compound, case, theory, remark, thermochemical threshold energy at 0 K [eV]
"dissociative (e,2e) reaction of gas-phase BiF leading to F⁺ and atomic Bi", -, PBE0-D3(BJ)//ωB97X-D3(BJ), not checked against measurements, 21.29
gas-phase dissociative ionization e⁻ + n-C6H14 → CH3CH2CH2CH2CH2⁺ (rearranged) + CH3 + 2 e⁻, parent molecule: hexane, PBE0-D3(BJ)//ωB97X-D3(BJ), -, 10.58
the gas-phase dissociative electron attachment e⁻ + TaEtCl → TaCl + C2H5⁻, -, r2SCAN-D4//ωB97X-D3(BJ), not checked against measurements; a ground state's spin is unsure, 3.78
gas-phase dissociative ionization e⁻ + CH2tBu → Me2C=CH2 + CH3⁺ + 2 e⁻, parent molecule: neopentyl radical, B2GP-PLYP-D3(BJ)//ωB97X-D3(BJ), not checked against measurements, 10.56
polar dissociation of an isolated TiHF molecule to TiF⁺ and H⁻ by electron impact, -, B2GP-PLYP-D3(BJ)//ωB97X-D3(BJ), not checked against measurements, 9.14
the gas-phase dissociative electron attachment e⁻ + Ir(CO)(NO) → Ir(CO) + NO⁻, -, r2SCAN-D4//ωB97X-D3(BJ), not checked against measurements, 2.73
gas-phase dissociative ionization e⁻ + V(OMe)3 → V(OMe)2⁺ + OCH3 + 2 e⁻, -, B2GP-PLYP-D3(BJ)//ωB97X-D3(BJ), not checked against measurements, 10.41
gas-phase dissociative electron attachment e⁻ + Ir(EtCp)(C2H4) → Ir(C2H4) + EtCp⁻, -, r2SCAN-D4//ωB97X-D3(BJ), not checked against measurements, 2.32
the gas-phase dissociative electron attachment e⁻ + Ta(O)H(OiPr)2 → TaH(OiPr)2 + O⁻, -, r2SCAN-D4//ωB97X-D3(BJ), not checked against measurements; a ground state's spin is unsure, 7.04
gas-phase dissociative electron attachment e⁻ + IrCp(CO)(PMe3) → IrCp(PMe3)⁻ + CO, -, PBE0-D3(BJ)//ωB97X-D3(BJ), not checked against measurements, 2.66
gas-phase dissociative ionization e⁻ + SiHEt2 → SiHEt + C2H5⁺ + 2 e⁻, -, r2SCAN-D4//ωB97X-D3(BJ), not checked against measurements, 10.90
process AuCl(PF₃)(g) + e⁻ → Au(PF₃)(g) + Cl⁺(g) + 2e⁻, -, ωB97M-V//ωB97X-D3(BJ), not checked against measurements, 17.52
gas-phase electron-impact dissociative ionization e + TaBr₂ → TaBr⁺ + Br + 2e, -, B2GP-PLYP-D3(BJ)//ωB97X-D3(BJ), not checked against measurements; a ground state's spin is unsure, 11.85
"e + ZnH(SH) → SH + ZnH+ + 2e (dissociative ionization, gas phase)", -, B2GP-PLYP-D3(BJ)//ωB97X-D3(BJ), not checked against measurements, 11.48
dissociative electron attachment to gas-phase AlFCl yielding AlCl⁻ + F, -, PBE0-D3(BJ)//ωB97X-D3(BJ), not checked against measurements, 4.33
"e + SnH(NH₂)₃ → NH₂ + SnH(NH₂)₂+ + 2e (dissociative ionization, gas phase)", -, r2SCAN-D4//ωB97X-D3(BJ), not checked against measurements, 9.62
process MoHF(g) + e⁻ → MoF(g) + H⁺(g) + 2e⁻, -, PBE0-D3(BJ)//ωB97X-D3(BJ), not checked against measurements, 16.11
electron ionization of gaseous AlH(OH₂) with neutral loss of AlH to leave H₂O⁺ and 2 free electrons, -, CCSD(T)//ωB97X-D3(BJ), not checked against measurements; a structure keeps a stray imaginary mode, 12.91
process TeOF(g) + e⁻ → TeO(g) + F⁺(g) + 2e⁻, -, PBE0-D3(BJ)//ωB97X-D3(BJ), not checked against measurements, 21.03
gas-phase dissociative electron attachment e⁻ + GeF4(NCMe) → GeF3(NCMe)⁻ (as loosely held pieces) + F, NCMe: acetonitrile, ωB97M-V//ωB97X-D3(BJ), not checked against measurements, 1.05
gas-phase dissociative electron attachment e⁻ + HfCp2Me → HfCpMe⁻ + Cp, -, B2GP-PLYP-D3(BJ)//ωB97X-D3(BJ), not checked against measurements; spin-contaminated, 4.48
gas-phase ion-pair formation e⁻ + BF3(NHMe2) → BF2(NHMe2)⁺ + F⁻ + e⁻, -, B2GP-PLYP-D3(BJ)//ωB97X-D3(BJ), not checked against measurements, 8.87
process TaO₂I(g) + e⁻ → TaOI(g) + O⁺(g) + 2e⁻, -, B2GP-PLYP-D3(BJ)//ωB97X-D3(BJ), not checked against measurements; a ground state's spin is unsure, 20.80
the gas-phase dissociative ionization e⁻ + PH2F → PHF + H⁺ + 2 e⁻, -, B2GP-PLYP-D3(BJ)//ωB97X-D3(BJ), not checked against measurements, 16.79
gas-phase dissociative ionization e⁻ + Ti(NH2)3(NMe2) → Ti(NH2)2(NMe2)⁺ + NH2 + 2 e⁻, -, ωB97M-V//ωB97X-D3(BJ), not checked against measurements, 9.74
polar dissociation of an isolated TeCl(SH) molecule to Te(SH)⁺ and Cl⁻ by electron impact, -, ωB97M-V//ωB97X-D3(BJ), not checked against measurements; a ground state's spin is unsure, 7.53
gas-phase dissociative electron attachment e⁻ + ZnCl(hfac) → Zn(hfac) + Cl⁻, hfac: hexafluoroacetylacetonato, r2SCAN-D4//ωB97X-D3(BJ), not checked against measurements, 0.84
the gas-phase dissociative electron attachment e⁻ + Sr(allyl)2 → Sr(allyl) + allyl⁻, -, r2SCAN-D4//ωB97X-D3(BJ), not checked against measurements, 1.94
electron-impact ion-pair formation from gas-phase Co(O₂CH) giving Co⁺ + O₂CH⁻, -, CCSD(T)//ωB97X-D3(BJ), not checked against measurements, 8.12
gas-phase dissociative electron attachment e⁻ + GaCl2(StBu) → GaCl2⁻ + StBu, -, ωB97M-V//ωB97X-D3(BJ), not checked against measurements, 0.22
gas-phase DEA channel MnCl(CO)₂ + e⁻ → MnCl(CO)⁻ + CO, -, CCSD(T)//ωB97X-D3(BJ), not checked against measurements, -0.61
the gas-phase dissociative electron attachment e⁻ + RhS2 → RhS + S⁻, -, ωB97M-V//ωB97X-D3(BJ), "not checked against measurements; unsure, as CCSD(T) disagrees; a ground state's spin is unsure; a species has a lower, rearranged form", 0.74